Calculated properties

[DFT-r2SCAN] KSbSSe (Cm): theoretical VBM–CBM gap = 1.13 eV